compound & space group & system & functional & remark & result \\
\hline
amorphous GaZnO_x (Ga/Zn = 5/1) & - & O atom (bonded to 2 Ga and 1 Zn; 3.76 Å from the defect) at interstitial H (charge -1; as a hydroxyl; nearest metals Ga at 2.4 Å, Ga at 2.6 Å, Zn at 2.6 Å, Ga at 2.7 Å and Zn at 2.9 Å) & DFT-r2SCAN & not checked against measurements; a learned potential made the glass; metals trap two of the electrons; includes a lasting rearrangement of the glass; without the cell's charged background, about 0.2 eV higher per unit of positive charge; with the core hole its sign may differ & initial-state contribution to the O 1s binding energy shift from the average over O atoms in the defect-free film -0.17 eV; initial-state O 1s core-level shift (CLS) from the same atom's binding energy in the pristine structure -0.01 eV \\
Nb$_4$N$_3$ & I4/mmm, tetragonal & sodium diffusing by the vacancy mechanism, substituting for Nb, as a complex with a vacant Nb site & optB86b-vdW on r2SCAN geometries & not checked against measurements & solute–vacancy binding enthalpy at 0 K (positive when the pair is bound) -0.02 eV \\
otherwise clean GaSb(110) & - & reaction H* + H* → H2(g) (recombinative desorption) at two bonded surface atoms (Ga-H and Sb-H), 1.58 nm² cell & r2SCAN+rVV10 & not checked against measurements & net reaction energy to the desorbed, separated products -0.02 eV; reaction energy with products still adsorbed -0.09 eV; desorption energy of the gas-phase product 0.07 eV \\
polar orthorhombic (Pca21) Hf0.75Zr0.25O2 with Ca on 3.12% of the cation sites and compensating vacancies on 1.56% of the O sites & - & stress-free, one quasi-random Hf23Zr8CaO63 cell, uniform polarization reversal through the tetragonal structure & r2SCAN+rVV10 & - & V‡ per cation site 33.49 Å³; computed band gap (at the transition state) 4.4 eV \\
the gas-phase ion-pair formation e⁻ + SnMe3(SMe) → SnMe2(SMe)⁺ + CH3⁻ + e⁻ & - & - & CCSD(T)//ωB97X-D3(BJ) & not checked against measurements & thermochemical threshold at 0 K 9.21 eV \\
O vacancy near the interface of SiO$_2$ with the polar basal-plane faces of 4H-SiC, model 3 & - & 5.3 Å into the amorphous SiO2 from interface 1, the Si face, (0001), of 4H-SiC against SiO2, at a site bonded to 2 Si, Fermi level at the VBM of 4H-SiC, against O2 molecules & DFT-r2SCAN & one site in one model; not converged with the cell's size; not checked against measurements & defect formation energy in charge state +2 4.86 eV \\
4H-SiC & P63mc & Si on C's site next to Ti on Si's site, 4H polytype, charge +3, Cs symmetry, local vibrational mode: the 2nd highest of 6, mostly of atoms other than the defect's Si, in a phonon gap & RPBE at r2SCAN's lattice & its lab check passed, but had no case like this; the ground state's spin is unsure & mode frequency (harmonic) 707 1/cm \\
ZrCl4 adsorbed on Al-terminated D023-ZrAl3(110) & - & - & detailed balance with unit sticking on RPBE//rev-vdW-DF2 & the same calculation in rev-vdW-DF2 missed its lab check on binding energies & base-10 logarithm of the desorption rate constant in s⁻¹ at 200 °C 6.5; base-10 logarithm of the desorption rate constant in s⁻¹ at 300 °C 8.4; base-10 logarithm of the desorption rate constant in s⁻¹ at 400 °C 9.6 \\
(001)-cut slab of θ-Al$_2$O$_3$ (C2/m) with 6 cationic layers and vacuum on both sides & - & hkl for a 11.8 × 2.9 × 5.6 Å cell, 2×1 in-plane cell, +3 H$_2$O per face per 34 Å² & LDA on r2SCAN+rVV10 geometries & the same calculation in r2SCAN+rVV10 missed its lab check & reaction energy per H$_2$O taken up by the bare film (negative if exothermic) -2.142 eV \\
reaction Al(CH3CH(CH2)CH3)3* → Al(CH3CH(CH2)CH3)2* + CH3CH(CH2)CH3* on Al/Sc-terminated Al3Sc(111) precovered with 2.5 (Cp) per nm² & - & simulation cell of 2.03 nm² in the surface plane & harmonic transition-state theory on r2SCAN+rVV10//rev-vdW-DF2 & the same calculation in rev-vdW-DF2 missed its lab check on clean surfaces' barriers; the surface itself rearranges; may be too fast, as any rise to the separated fragments isn't counted & log10 of the forward rate constant in s⁻¹ at 200 °C 1.5; log10 of the forward rate constant in s⁻¹ at 300 °C 3.2; log10 of the forward rate constant in s⁻¹ at 400 °C 4.3 \\
Ti(OH)$_3$-OTi(OH)$_3$ + 2 HF reaction (aqueous, Ti-O cleavage, TiO$_2$ cluster model) & - & 3 additional explicit water molecules, 1 M pre-associated etchant, alternative to the lowest pathway found, incoming group binds to the metal first & r2SCAN-D4/SMD//B3LYP-D4 & this method missed its lab check; the metal has fewer neighbors than in many solids, so may react far more easily than its film; the metal may hold too few waters; ωB97M-V's barriers on metals are below measured ones; forms with a further bridge, which can be much lower, were left out & ΔG‡ at 25 °C (maximum rise in G from the reactants or any prior minimum) 49.5 kJ mol⁻¹ \\
glassy SnO$_2$ & - & reaction Sn-O + H2 → Sn-H + H-O of one molecule with one Sn-O bond, scission of a representative 2.03 Å bond, with 6 O around the attacked tin and 3 Sn around the leaving oxygen, whose other bonds lie 107° and 127° from it & transition-state theory on r2SCAN+rVV10 & not checked against measurements; a learned potential made the glass; the search is unsure in glasses with a metal; reducing the cations instead may be far more favourable; the attacked bond doesn't fully break; no tunnelling or back reaction & log10 of the rate constant in s⁻¹ from the pre-reaction complex at 400 °C 0.1; log10 per-bond rate (s⁻¹, equilibrated with 1 bar of gas, 400 °C) -9.5; log10 of the rate constant in s⁻¹ from the pre-reaction complex at 900 °C 5.4; log10 per-bond rate (s⁻¹, equilibrated with 1 bar of gas, 900 °C) -2.6 \\